Calculated properties

formula	space group	functional	width of hyperbolic range [eV]	mean interband ε2 from 800 to 2500 nm
tetragonal Pt4TiSc3	I4/mmm	DFT-r2SCAN	0.00	27
Ni3Zn2Ga2	R-3m	DFT-r2SCAN	0.00	30